Computed values

| Formula | Symmetry | System | Functional | Result |
|---|---|---|---|---|
| beta-Ga2O3 | - | Co dopant on a Ga site, charge -1, spin 3/2, on the Ga site with 6 O at a mean 2.00 Å, about Cs symmetry, nucleus: Ga with 4 O at 1.84 Å, 3.44 Å from the atom with the most spin, mean of 2 alike | PBEsol on HSE06 geometries | quadrupole coupling eQVzz/h of ⁶⁹Ga -15.2 MHz; net spin on the atom (in its Voronoi cell) 0.003 electrons |
| GaN | - | Cu dopant on a Ga site, charge -1, spin 1/2, about Cs symmetry, nucleus: Ga with 4 N at 1.92 to 1.96 Å, 3.17 Å from the atom with the most spin, mean of 3 alike | r²SCAN on HSE06 geometries | quadrupole coupling eQVzz/h of ⁶⁹Ga -10.0 MHz; net spin on the atom (in its Voronoi cell) 0.004 electrons |
| monoclinic InGaZnO4 | P2/m, monoclinic | Li dopant on a Zn site, Ga and Zn ordered in rows, charge +1, spin 1, about C1 symmetry, nucleus: Ga with 5 O at 1.87 to 2.13 Å, 1.91 Å from the atom with the most spin | HSE06 | quadrupole coupling eQVzz/h of ⁶⁹Ga -14.9 MHz; field-gradient asymmetry η 0.81; net spin on the atom (in its Voronoi cell) -0.011 electrons; net s spin on the atom (in its PAW sphere) -0.005 electrons; net p spin on the atom (in its PAW sphere) -0.010 electrons |